{"formula": "CsLiPaS₃", "sg": "Cmcm", "xc": "r2SCAN+rVV10", "calculated band gap [eV]": 0.8}
{"formula": "Rb₃SiTe₃", "sg": "C2/m", "xc": "r2SCAN+rVV10", "calculated band gap [eV]": 2.1}